Sn₂Au₃Sb₂ in C2/m, #12 | GGA-PBEsol | average DOS within approximately ±0.4 eV of the Fermi level 0.415 states/eV per atom
TaTiC₂ in P4mm, #99, point defect Pb_Ta (site 1 of 3), 1 of 12 replaced | TM (remark: doubtful: it includes the strain energy of another functional's geometry) | energy of substitution 8.46 eV